Computed values

Ca4SbAsO (I4mm) was studied in r²SCAN, where its calculated energy gap equals 1.50 eV.